DFT results

Calculations on orthorhombic BaAu₂SnS₄ [I222] with r2SCAN+rVV10 yield a formation energy of -0.87 eV per atom.

With r2SCAN+rVV10, we obtain for a (112̄0)-oriented surface of trigonal NaGa₃SnP₄ [P3m1] a surface energy γ of 1.07 J m-2.

With G0W0@r2SCAN, we obtain for WOs [Pmma] a hot-electron lifetime at 2 eV (G0W0) of 8.5 fs, a G0W0 electron inelastic scattering length at 2 eV of 5.6 nm, a G0W0 electron inelastic scattering length at 5 eV of 1.2 nm, a G0W0 hole lifetime at 2 eV of 5.0 fs and a G0W0 hole inelastic mean free path at 2 eV of 2.1 nm.

With r²SCAN, we obtain for monoclinic Ba₂Pt₅Hg [P2/m] an atomic volume of 25.4 Å³/atom.

Calculations on TlBaLaSi3O9 [P-1] (temperature: 300) with HSE06 yield a lattice thermal cond. κ_latt ∥ c (T = 300 K, HSE06, Boltzmann eq.) of 0.80 W/m·K.

With r2SCAN+U, we obtain for monoclinic AlCrV₂O₈ [C2/m] a bulk modulus of 167 GPa.

Calculations on K2BaSnSeS3 [Cc] with r²SCAN yield a formation energy of -1.43 eV per atom.

Calculations on rhombohedral Y₂MnCo₃ [R3̄m] with r²SCAN yield a D_calc of 6.95 g/cc, a signed distance to the hull of all other phases (positive above) of 55 meV per atom, an energy of cohesion of 4.37 eV per atom and a total density of states (TDOS) at EF of 0.78 per eV per atom.

With r²SCAN, we obtain for the (120) surface of MnNi2Ge3 [Pnma] a work function Φ of 4.50 eV.

Calculations on SnI2 [Fd-3m] (no spin) with r2SCAN+rVV10 yield an atomic volume of 41.1 Å³/atom.

With r²SCAN, we obtain for DyMg3Ni8 [R3m] a shear modulus G of 63 GPa and a tensile modulus of 164 GPa.

Calculations on trigonal CsNa₂Mo₃O₆ [P3̄m1] with r2SCAN+U yield a D_calc of 5.88 g/cc.